Computed values

TiNb2VN4 (Pmm2) by rVV10 -> density of electronic states g(E) within roughly 0.2 eV on either side of the Fermi level 0.465 states/eV per atom
Cu4Si (I4/m), +0.75% uniaxial strain along [001] by HISS -> density of electronic states g(E) within roughly 0.2 eV on either side of the Fermi level 0.166 states/eV per atom, strain energy Es 0.240 meV atom⁻¹, longitudinal stress in uniaxial tension (+) or compression (−) 0.990 GPa